{"compound": "non-crystalline La2Si2O7", "system": "reaction Si-O + HF → Si-F + H-O of one molecule with one Si-O bond, one scissile bond (1.63 Å, chosen for a low TS), attacked Si center bound to 4 O, leaving-group O to 1 Si and 2 La at 94° and 133° to the scissile bond", "method": "r2SCAN+rVV10", "remark": "this method missed its lab check on reaction energies; a learned potential made the glass; other bonds change too; the search is unsure in glasses with a metal; the molecule splits at another bond first; the attacked bond doesn't fully break", "ΔG of reaction at 25 °C, 1 bar per gas [eV]": -0.03, "ΔG of reaction at 400 °C, 1 bar per gas [eV]": 0.55, "ΔG of reaction at 900 °C, 1 bar per gas [eV]": 1.30}
{"compound": "the aqueous cleavage of the In-O bond of In(OH)F(H2O)-OIn(OH)2(H2O) (a cluster model of In2O3) by HF2⁻", "system": "3 further explicit waters, etchant at 1 mol/L, an alternative to the lowest path found, a path on which the metal first binds the new group", "method": "ωB97M-V/SMD//B3LYP-D4", "remark": "this method missed its lab check; the metal has fewer neighbors than in many solids, so may react far more easily than its film; the metal may hold too few waters; ωB97M-V's barriers on metals are below measured ones; forms with a further bridge, which can be much lower, were left out", "Δ‡G at 25 °C (greatest increase from the reactants or any preceding local minimum) [kJ mol⁻¹]": 46.5}
{"compound": "gaseous YCl2(NEt2)", "system": "name: dichloro(diethylamido)yttrium", "method": "PBE0-D3(BJ)//ωB97X-D3(BJ)", "remark": "not checked against measurements", "vertical IP [eV]": 7.93, "first adiabatic ionization energy [eV]": 7.44, "VEA [eV]": 0.29, "adiabatic electron affinity (rearranged anion) [eV]": 1.02, "vertical electron detachment energy of the rearranged anion [eV]": 1.23}
{"compound": "ferroelectric o-phase (Pca21) Hf0.5Zr0.5O2 (001) layer between two grounded Ta-terminated TaN (111) contacts", "system": "8 cation planes thick, ordered alloy, rock-salt TaN strained to fit the film, abrupt single-domain model, polarization counted from cubic fluorite, with 1/2 O added for each outermost cation at its top interface", "method": "TASK on r2SCAN+rVV10 geometries", "remark": "not checked against measurements; an electrode reconstructed", "change in mean electron barrier of both interfaces on polarization reversal (P_up − P_down) [eV]": -0.23}
{"compound": "lone vanadium atom on a free-standing one-layer 1T-PtS2 membrane with two S vacancies, one in each face and as near each other as possible", "method": "rev-vdW-DF2 on r2SCAN+rVV10 geometries", "remark": "the same calculation in r2SCAN+rVV10 missed its lab check; may not be converged; the empty opening is metastable", "transition-state energy relative to the isolated atom, for passage through the sheet [eV]": -4.48}
{"compound": "Al(CH3)2Cl adsorbed on Al/Sc-terminated Al3Sc(111) precovered with 3.0 (Cp) per nm²", "system": "2.03 nm² cell", "method": "RPBE//rev-vdW-DF2", "remark": "the same calculation in rev-vdW-DF2 missed its lab check on clean surfaces; the surface itself rearranges; an adsorbed state may be short-lived; may include a further rebuilding of the surface; the clean surface's cell may differ in width", "coverage-induced change in adsorption energy from the clean surface (positive if weaker) [eV]": 0.96}
{"compound": "fluorinated (-111) facet of m-ZrO2 carrying 18.0 F per square nanometre", "system": "reaction Zr(OCH3)4* → Zr vacancy + Zr(OCH3)4(g) at a top Zr atom (originally bonded to 6 F; already out on the surface, 6.4 Å from its lattice site), 1.33 nm² supercell with the surface rebuilt", "method": "HSE06-D3(BJ)//r2SCAN+rVV10", "remark": "not checked against measurements; includes a rearrangement of the surface; the surface has many rebuilt forms, and lower ones may exist; the surface is metastable, as it has a lower form", "E_des(etch product) [eV]": 3.75}
{"compound": "CF2CCHCCF adsorbed on Al/Cu-terminated θ-CuAl2 (101) slab", "method": "rev-vdW-DF2", "d(C_ads–Al_surf), shortest [Å]": 1.97, "d(C_ads–Cu_surf), shortest [Å]": 2.12, "longest F–C bond in the adsorbed species [Å]": 1.41, "r_max(C–C), adsorbate-internal bonds [Å]": 1.48, "carbon–hydrogen bond length in the adsorbate [Å]": 1.10}
{"compound": "hafnium oxide (HfO2)", "space_group": "#29", "system": "defect pair of a substitutional F impurity at the O site and a substitutional F impurity at the O site (FO–FO), charge +1, spin 1/2, on the O site with 3 Hf at a mean 2.10 Å and the O site with 3 Hf at a mean 2.10 Å, about C1 symmetry, nucleus: Hf with 7 O at 2.06 to 2.23 Å, 3.33 Å from the atom with the most spin", "method": "PBEsol on HSE06 geometries", "remark": "hardly checked against measurements for such a metal; this charge is never the stable one; the electron may be partly the host's own; the orbital term is left out, and may be large; the isotropic part lacks core polarization", "A_iso(¹⁷⁷Hf) [MHz]": -6.71, "¹⁷⁷Hf anisotropic hyperfine parameter b (A∥ = a + 2b) [MHz]": 2.54}
{"compound": "amorphous In-Ga-Zn-O (In:Ga:Zn = 2:3:1)", "system": "In atom (with a share of the trapped electrons; neighbours O at 2.17, 2.21, 2.22, 2.23 and 2.30 Å; nearest metal Ga at 2.84 Å; 1.88 Å from the defect) at an O vacancy (charge 0; the missing O was bonded to 1 In and 2 Ga; nearest metals Ga at 1.5 Å, In at 1.9 Å, Ga at 2.4 Å, Ga at 3.3 Å and Ga at 3.7 Å)", "method": "LAK on r2SCAN geometries", "remark": "such values missed their lab check, which had only other elements; a learned potential made the glass; the sign means little, as η is near 1", "¹¹⁵In C_Q [MHz]": -98, "asymmetry parameter η of the electric field gradient tensor": 0.99}
{"compound": "a free-standing (210) film of 4 cation layers cut from brookite (Pbca) TiO2", "system": "indexed on a 9.2 × 5.4 × 5.1 Å cell, with 4 HF taken up on each face per 73 Å² cell", "method": "one-shot HSE06 on r2SCAN+rVV10 orbitals and geometries", "remark": "not checked against measurements; sensitive to the arrangement of H; one-shot gaps come out too wide in this compound; the k-mesh can miss a band edge", "electron affinity averaged over both surfaces [eV]": 4.05, "theoretical energy gap (counting any surface states) [eV]": 4.49}
{"compound": "gas-phase insertion transition state [SiHCl3···GeH2]‡ leading to GeH2ClSiHCl2", "system": "on the singlet potential energy surface", "method": "ωB97X-D3(BJ)", "absolute frequency of the imaginary mode [cm-1]": 183, "sum of Hirshfeld charges on the atoms of the first reactant [e]": 0.00}
{"compound": "monolayer GaSe-type AlTe on a polar monolayer of α-In2Se3-type In2S3", "system": "1×1 on 1×1 cells, the polar layer strained to fit, the polar layer's dipole away from GaSe-type AlTe, which lies on its sixfold side", "method": "r2SCAN+rVV10", "remark": "not checked against measurements; rough, as the gap is nearly or fully closed", "interlayer binding energy per unit area [meV/Å²]": 17.01, "distance from the top atomic plane of the lower layer to the bottom atomic plane of the upper layer [Å]": 3.110, "electrostatic potential offset of the upper vacuum from the lower vacuum [V]": -0.822, "electron transfer from the polar layer to GaSe-type AlTe [×10¹² cm⁻²]": -15.22}
{"compound": "amorphous In-Ga-Zn-O (In:Ga:Zn = 1:1:4)", "system": "Zn atom (neighbours O at 1.95, 1.96 and 1.98 Å; nearest metal Zn at 2.72 Å; 1.78 Å from the defect) with the most spin in its sphere at an O vacancy (charge +1; the missing O was bonded to 4 Zn; nearest metals Zn at 1.8 Å, Zn at 2.1 Å, Zn at 3.1 Å, Zn at 3.2 Å and In at 3.4 Å)", "method": "HSE06 on r2SCAN geometries", "remark": "not checked against measurements; a learned potential made the glass; it may ionize in a larger cell; the isotropic part lacks core polarization; this form is never the stable one in HSE06", "A_iso(⁶⁷Zn) [MHz]": 295, "smallest-magnitude principal value of the ⁶⁷Zn hyperfine tensor [MHz]": 284, "principal ⁶⁷Zn HFCC (middle in magnitude) [MHz]": 288, "principal value of A(⁶⁷Zn) with the largest magnitude [MHz]": 314}
{"compound": "bare Ru(0001)", "system": "band of the C-C stretch of CH bonded to two C and Ru (mixed with the bend of CH bonded to two C and Ru; the 3rd highest in wavenumber of 4 such; one mode per cell) at the reacting site after the step aniline → NHPh* + H* (aniline dissociates at a bond to H), 1.0 nm² cell", "method": "DFT (PBEsol)", "remark": "not checked against measurements; the product may have lower forms", "per-cell infrared absorption intensity for light polarized normal to the surface [km/mol]": 0.0}
{"compound": "reaction CO* → C* + O* on Si-terminated TaSi2(10-12) precovered with 5.9 O per nm²", "system": "periodic surface cell of 1.53 square nanometres", "method": "RPBE//rev-vdW-DF2", "remark": "the surface itself rearranges; the barrier may be too high, as the path starts above the reactants' lowest state", "forward barrier E_a,fwd, referenced to the adsorbed reactant [eV]": 1.58, "reverse activation barrier from the separately adsorbed products [eV]": 2.62}
{"compound": "Si:In (Fd-3m, [In] = 3.9×10²⁰ cm⁻³, 0.781% of Si sites)", "system": "neutral dopants on a regular lattice, r2SCAN cell of the dopant-free crystal, SOC off", "method": "HSE06 on r2SCAN geometries", "remark": "this method missed its lab check", "theoretical doping-induced change in the separation of the host-like conduction and valence band edges [eV]": -0.148}
{"compound": "interstitial O near the a-HfO2/a-InGaZnO4 interface", "system": "3.2 Å into the amorphous HfO2 from interface 2, bonded to 1 Hf + 1 O at charge +2, bonded to 1 Ga + 2 In + 1 Zn at charge -2", "method": "HSE06 hybrid DFT", "remark": "one site in one model; its depth differs with its charge; this method missed its lab check", "A_iso(17O) of the atom with the highest spin population, q = +1 [MHz]": -58.1}
{"compound": "AuAl2", "space_group": "Fm-3m", "system": "dissolved Mn, rich limits set by the pure elements or spontaneous vacancies, ignoring other compounds", "method": "PBEsol on r2SCAN geometries", "remark": "the same calculation in r2SCAN missed its lab check", "equilibrium activation energy for diffusion by the Al vacancy mechanism, relative to its most stable site (Au-rich limit) [eV]": 2.19, "activation energy for Al-vacancy-mediated diffusion at equilibrium under Al-rich conditions, referenced to the most stable site [eV]": 3.43}
{"compound": "one molybdenum atom on an unsupported, defect-free monolayer of 1T-PtSe2", "method": "r2SCAN+rVV10", "remark": "this method missed its lab check; may not be converged; at its deepest site the atom has taken the place of one Pt, which it pushed off", "depth of the deepest binding site below the free-atom energy (positive if bound) [eV]": 3.77, "E_f at the lowest-energy site (μ_Mo = bulk Mo) [eV]": 2.22}
{"compound": "amorphous InGaZnO4 of low density (4.75 g/cm³)", "system": "Zn atom (bonded to 4 O; 3.73 Å from the defect) at interstitial H (charge +1; as a hydroxyl; nearest metals Ga at 2.4 Å, Zn at 2.6 Å, In at 2.7 Å, Ga at 3.2 Å and Zn at 3.3 Å)", "method": "r2SCAN meta-GGA", "remark": "such values missed their lab check; a learned potential made the glass; includes a lasting rearrangement of the glass", "QCC C_Q for Zn-67 [MHz]": -13.8, "asymmetry parameter η of the electric field gradient tensor": 0.41}
{"compound": "N at the Σ5 symmetric tilt GB in bcc W with boundary plane (310) and tilt axis [001]", "system": "interstitial segregant, 1.26 atoms/nm² of boundary", "method": "LAK + Landauer transport", "remark": "the same calculation in r2SCAN missed its lab check on pure metals' clean boundaries; may not be converged", "solute-induced increase in specific grain boundary resistance [fΩ m²]": 0.13, "resistance-area product [fΩ m²]": 1.42, "mean reflection coefficient for electrons [%]": 52.0, "ballistic Landauer conductance per unit area [×10¹⁵ S/m²]": 0.3669}
{"compound": "reaction Ni(CH2CHCH2)(Cp)* → Ni(CH2CHCH2)* + (Cp)* on Al/Ni-terminated NiAl(110) precovered with 12.8 Al per nm²", "system": "periodic surface cell of 0.94 square nanometres", "method": "rev-vdW-DF2", "remark": "this method missed its lab check on clean surfaces' barriers; the surface itself rearranges; the barrier may be far too high, as the path may not begin at the reactant's lowest pose; the saddle has no imaginary mode on a rigid slab; DFT didn't follow the whole path", "forward barrier E_a,fwd, referenced to the adsorbed reactant [eV]": 1.07, "reverse activation barrier from the separately adsorbed products [eV]": 2.15}
{"compound": "the gas-phase dissociative ionization e⁻ + Hf(OMe)4(py) → Hf(OMe)4 + pyridine⁺ + 2 e⁻", "system": "py: pyridine", "method": "PBE0-D3(BJ)//ωB97X-D3(BJ)", "remark": "not checked against measurements", "thermodynamic energy threshold E_thr at 0 K [eV]": 9.56}
{"compound": "gaseous Co(C2Me2)(CO)2(NO)", "system": "name: (2-butyne)dicarbonyl(nitrosyl)cobalt", "method": "ωB97X-D3(BJ)", "zero-point energy [eV]": 2.992}
{"compound": "amorphous In-Ga-Zn-O (In:Ga:Zn = 1:3:2)", "system": "Zn atom (neighbours O at 1.88, 1.92 and 1.93 Å; nearest metal Zn at 2.80 Å; 2.32 Å from the defect) at an O vacancy with one H 4.2 Å away (charge 0; as H on metal; the missing O was bonded to 2 In and 1 Ga; the metals nearest to the vacant site are Ga at 1.9 Å, Zn at 1.9 Å, Zn at 2.3 Å, In at 3.1 Å and Ga at 3.8 Å)", "method": "LAK on r2SCAN geometries", "remark": "not checked against measurements; a learned potential made the glass; the isotropic part lacks core polarization; this form is never the stable one in HSE06", "A_iso(⁶⁷Zn) [MHz]": 8.0, "smallest-magnitude principal value of the ⁶⁷Zn hyperfine tensor [MHz]": 4.7, "principal ⁶⁷Zn HFCC (middle in magnitude) [MHz]": 6.7, "principal value of A(⁶⁷Zn) with the largest magnitude [MHz]": 12.5}
{"compound": "wurtzite AlN", "space_group": "#186", "system": "defect pair of a substitutional S impurity at the N site and a substitutional Li impurity at the Al site (SN–LiAl), charge -1, atom: S with 1 Li at 2.18 Å and 3 Al at 2.18 to 2.21 Å, part of the defect", "method": "r2SCAN meta-GGA", "S Bader charge q (ground state) [e]": -1.63}
{"compound": "non-crystalline ZrSiO4", "system": "reaction Si-O + H2 → Si-H + H-O of one molecule with one Si-O bond, for one representative 1.64 Å Si–O bond, attacked Si coordinated by 4 O, leaving O by 2 Si, Si–O–Si angle 120°", "method": "r2SCAN on r2SCAN+rVV10 geometries", "remark": "not checked against measurements; a learned potential made the glass; the search is unsure in glasses with a metal", "pre-reactive complex energy relative to the separated reactants (free molecule and empty glass) [eV]": 0.19}
{"compound": "monoclinic ZrO2", "space_group": "#14", "system": "defect pair of a substitutional Ge impurity at the Zr site and a substitutional Al impurity at the Zr site (GeZr–AlZr), charge -3, atom: Al with 6 O at 1.86 to 2.07 Å, part of the defect", "method": "PBEsol ΔSCF on r2SCAN geometries", "remark": "such values missed their lab check, which had only other elements", "Al 2p core-level shift with respect to Al_Zr in the -1 charge state [eV]": -0.39}
{"compound": "amorphous In2O3 (a-In2O3)", "system": "O atom (of a hydroxyl; neighbours In at 2.17 Å (which has 5 O), In at 2.33 Å (6 O), In at 2.43 Å (5 O); H at 0.995 Å; 1.0 Å from the defect) at interstitial H (charge -1; as a hydroxyl; nearest metals In at 2.5 Å, In at 2.6 Å, In at 2.8 Å, In at 2.8 Å and In at 3.0 Å)", "method": "LAK on r2SCAN geometries", "remark": "such values missed their lab check; a learned potential made the glass; it may ionize in a larger cell; metals trap two of the electrons, and in HSE06 such forms are almost never as stable as charge +1; includes a lasting rearrangement of the glass", "¹⁷O quadrupole coupling C_Q (eQV_zz/h) [MHz]": -4.19, "asymmetry parameter η of the electric field gradient tensor": 0.60}
{"compound": "MgO", "space_group": "Fm-3m", "system": "N on O's site next to N on O's site, charge +3, spin 1/2, about C2v symmetry, nucleus: O with 6 Mg at 2.09 to 2.12 Å, 2.83 Å from the atom with the most spin", "method": "r2SCAN on HSE06 geometries", "remark": "in a test radical the isotropic part was over 25% off the all-electron value", "a_iso(¹⁷O) [MHz]": 1.11, "A_dip(¹⁷O) (A∥ = A_iso + 2A_dip) [MHz]": 0.07}
{"compound": "Ta(NMe2)5 adsorbed on fluorinated bixbyite Y2O3(111), with 3.1 bridging F per nm²", "system": "non-dissociative adsorption, θ = 0.52 nm⁻²", "method": "r2SCAN+rVV10", "remark": "not checked against measurements", "binding energy to the surface (negative if bound) [eV]": -1.38}